We ran DFT (r2SCAN) on UOs2Zn20 (space group #227) and found that its electronic density of states N(E_F) with SO coupling is 0.30 per eV per atom.
We ran r²SCAN+rVV10 on Fr2TlCuI6 (space group #225) and found that its electronic density of states N(E_F) with SO coupling is 0.35 per eV per atom.
We ran DFT (r2SCAN) on TlEuOs2O8 (space group C2/c) and found that its electronic density of states N(E_F) with SO coupling is 0.45 per eV per atom.
We ran DFT (r2SCAN) on HfCo6Ga5 (space group #65) and found that its electronic density of states N(E_F) with SO coupling is 0.28 per eV per atom.
When Ba3PdI2 (space group #71) is calculated with r²SCAN+rVV10, the electronic density of states N(E_F) with SO coupling is 0.44 per eV per atom.
We ran DFT (r2SCAN) on Ru2GaSn (space group Fm-3m) and found that its electronic density of states N(E_F) with SO coupling is 0.33 per eV per atom.
When FeCo4Pt3 (space group #71) is calculated with DFT (r2SCAN), the electronic density of states N(E_F) with SO coupling is 0.67 per eV per atom and the spin-orbit-corrected cohesive energy E_coh is 4.97 eV/atom.
When Mg3Pd2Pt2 (space group #12) is calculated with DFT (r2SCAN), the electronic density of states N(E_F) with SO coupling is 0.39 per eV per atom.
When Ac3SiSe2 (space group #71) is calculated with r²SCAN+rVV10, the electronic density of states N(E_F) with SO coupling is 0.31 per eV per atom.
When Y8GeBi3Te4 (space group #166) is calculated with r²SCAN+rVV10, the electronic density of states N(E_F) with SO coupling is 0.38 per eV per atom.
We ran DFT (r2SCAN) on FeCoNiIr (space group #47) and found that its electronic density of states N(E_F) with SO coupling is 0.80 per eV per atom and its spin-orbit-corrected cohesive energy E_coh is 5.13 eV/atom.
When SnSiP (space group #63) is calculated with r²SCAN+rVV10, the electronic density of states N(E_F) with SO coupling is 0.16 per eV per atom.